DFT results

compound	space group	functional	calculated electronic band gap [eV]
Al2 O4 Pb1	#40	HSE06	5.27